First-principles data

crystal; symmetry; system; functional; work function [eV]
NiSi3P2; P1; (11-1) surface, ending in 1.5 Si (out of 2 Si) over Si; r²SCAN; 5.02